Computed values

Compound  Symmetry  System  Theory  Remark  Result
Bi3SbSe3Te3  #8  -  r²SCAN  doubtful: it includes the strain energy of another functional's geometry  formation energy -0.3 eV/atom
ordered Zr0.25Ti0.75N  #12  -  GGA-PBE  -  shortest distance from N to its first shell of neighbours 2.077 Å; longest distance from N to its first shell of neighbours 2.237 Å
Y2NiGa8  #123  -  GGA-PBE  -  magnetic moment 0.0 μB/atom
Tl2LiInCl6  P-3m1  at 2 GPa  DFT-LDA  -  volume 22 Å³/atom